Simulation summary

SbSeCl (P21/m), sheet, 1 layer / rVV10 / effective mass of electrons: 0.27 mₑ
silver cadmium gallium telluride (AgCdGaTe<sub>3</sub>) (Cm, No. 8) / HISS+SOC / effective mass of electrons: 0.10 mₑ
H2P2ZrO6 (P-3), sheet, 2 layers / TASK / effective mass of electrons: 1.27 mₑ
Ra<sub>2</sub>ZnBi<sub>2</sub> intermetallic (Ibam, No. 72) / HSE06 / effective mass of electrons: 0.50 mₑ